Computed values

Task: estimate the r2SCAN+D3(BJ)-ATM result for AgIn5S4Se4 (space group P-42m, No. 111) (remark: doubtful).
Answer: orientationally averaged effective hole mass (harmonic average) 0.948 m_0

Q: What does HISS give for Cd5STe2Se2 (space group P1, No. 1)?
A: The orientationally averaged effective hole mass (harmonic average) is 0.334 m_0, the frequency of the highest optical mode at Γ in the computed cell is 264.4 cm-1 and the energy of mixing ΔE_mix (reference states: Cd5STe4 and Cd5SSe4, both in space group I-4) is 7.084 meV atom⁻¹.